{"formula": "kappa-Al2O3", "xc": "r2SCAN", "remark": "signs depend on the cell's orientation", "piezoelectric strain constant d15 [pC/N]": 4.1, "piezoelectric strain constant d24 [pC/N]": 0.6, "piezoelectric strain constant d31 [pC/N]": -0.3, "piezoelectric strain constant d32 [pC/N]": -2.0, "piezoelectric strain constant d33 [pC/N]": 3.3}
{"formula": "orthorhombic CaBi2Ta2O9", "xc": "r2SCAN", "remark": "signs depend on the cell's orientation", "piezoelectric strain constant d15 [pC/N]": -16.5, "piezoelectric strain constant d24 [pC/N]": 48.0, "piezoelectric strain constant d31 [pC/N]": 5.7, "piezoelectric strain constant d32 [pC/N]": 6.5, "piezoelectric strain constant d33 [pC/N]": 18.0}
{"formula": "Sr4Ru2O9", "sg": "No. 150", "xc": "r2SCAN and HSE06", "remark": "signs depend on the cell's orientation", "piezoelectric strain constant d11 [pC/N]": 0.3, "piezoelectric strain constant d14 [pC/N]": -0.9}
{"formula": "SiC", "sg": "No. 186", "xc": "r2SCAN", "remark": "signs depend on the cell's orientation", "piezoelectric strain constant d15 [pC/N]": 0.1, "piezoelectric strain constant d31 [pC/N]": 0.0, "piezoelectric strain constant d33 [pC/N]": 0.1}
{"formula": "Cd4TeSe3", "sg": "No. 160", "xc": "r2SCAN+rVV10 and r2SCAN", "remark": "signs depend on the cell's orientation", "piezoelectric strain constant d15 [pC/N]": -4.7, "piezoelectric strain constant d22 [pC/N]": 3.2, "piezoelectric strain constant d31 [pC/N]": -2.3, "piezoelectric strain constant d33 [pC/N]": 5.2}
{"formula": "SnGeTe2", "sg": "No. 160", "xc": "r2SCAN+rVV10 and r2SCAN", "remark": "signs depend on the cell's orientation", "piezoelectric strain constant d15 [pC/N]": -46.4, "piezoelectric strain constant d22 [pC/N]": 20.9, "piezoelectric strain constant d31 [pC/N]": 12.4, "piezoelectric strain constant d33 [pC/N]": -63.9}
{"formula": "CaNbO2N", "sg": "No. 26", "xc": "r2SCAN", "remark": "signs depend on the cell's orientation", "piezoelectric strain constant d15 [pC/N]": 18.1, "piezoelectric strain constant d24 [pC/N]": 47.7, "piezoelectric strain constant d31 [pC/N]": -4.4, "piezoelectric strain constant d32 [pC/N]": 10.4, "piezoelectric strain constant d33 [pC/N]": 13.5}
{"formula": "Rb2SnO2", "sg": "P212121", "xc": "r2SCAN", "remark": "signs depend on the cell's orientation", "piezoelectric strain constant d14 [pC/N]": -6.2, "piezoelectric strain constant d25 [pC/N]": -9.3, "piezoelectric strain constant d36 [pC/N]": -2.9}
{"formula": "YAsO3", "sg": "R3m", "xc": "r2SCAN", "remark": "signs depend on the cell's orientation", "piezoelectric strain constant d15 [pC/N]": -11.9, "piezoelectric strain constant d22 [pC/N]": 5.1, "piezoelectric strain constant d31 [pC/N]": -2.0, "piezoelectric strain constant d33 [pC/N]": 5.3}
{"formula": "LaCuFeO4(O2)", "sg": "No. 1", "xc": "r2SCAN+U and HSE06", "remark": "signs depend on the cell's orientation", "piezoelectric strain constant d11 [pC/N]": 5.0, "piezoelectric strain constant d12 [pC/N]": -1.8, "piezoelectric strain constant d13 [pC/N]": -4.1, "piezoelectric strain constant d14 [pC/N]": -2.2, "piezoelectric strain constant d15 [pC/N]": -11.4, "piezoelectric strain constant d16 [pC/N]": -7.7}
{"formula": "Cu2MgIn2S5", "sg": "No. 8", "xc": "r2SCAN", "remark": "signs depend on the cell's orientation", "piezoelectric strain constant d11 [pC/N]": -2.3, "piezoelectric strain constant d12 [pC/N]": 0.6, "piezoelectric strain constant d13 [pC/N]": 1.5, "piezoelectric strain constant d15 [pC/N]": 6.5, "piezoelectric strain constant d24 [pC/N]": -10.0, "piezoelectric strain constant d26 [pC/N]": -0.1}
{"formula": "MnInAlF6", "sg": "No. 149", "xc": "r2SCAN+U and HSE06", "remark": "signs depend on the cell's orientation", "piezoelectric strain constant d14 [pC/N]": 15.3, "piezoelectric strain constant d22 [pC/N]": -17.9}